amorphous HfO2 with 6.7 OH per nm², reaction [C4H10O3P]H* + HfCp(NMe2)3 → [C4H10O3P]Hf(C5H5)(NMe2)2* + HNMe2 (HfCp(NMe2)3 = (cyclopentadienyl)tris(dimethylamido)hafnium) at a full inhibitor layer of butylphosphonic acid (bound by BuPO3H2 + OH* → PC4H10O3* + H2O; 3.3 per nm²), 1.19 nm² cell, gas at 10 Pa / transition-state theory on rev-vdW-DF2//r2SCAN+rVV10 (remark: not checked against measurements; from a constrained structure, not a true saddle; one patch of a glass that a learned potential made; the top may be a constrained point on the way into the layer; with estimated vibrations) / log10 of the site-normalised net rate (s⁻¹) at 150 °C, parallel reactions not considered -2.9 / log10 of the site-normalised net rate (s⁻¹) at 250 °C, parallel reactions not considered -3.7 / log10 of the site-normalised net rate (s⁻¹) at 350 °C, parallel reactions not considered -4.2
hydroxylated α-cristobalite SiO$_2$(101) with 4.9 single silanols per nm², etch step (*O)2SiF2 + HCl(g) → (*O)SiClF2 + *OH (HCl breaking the Si-O back bond; once the site has reacted with 1 HF), 1.63 nm² cell / r2SCAN+rVV10 / interatomic Si-Cl distance in the activated complex (bond made by the reaction) 2.48 Å / interatomic O-H distance in the activated complex (bond made by the reaction) 1.14 Å / r(Cl-H) at the TS, bond broken 1.61 Å / r(Si-O) at the TS, bond broken 1.76 Å / lower limit of the imaginary vibrational frequency at the transition state 368 cm⁻¹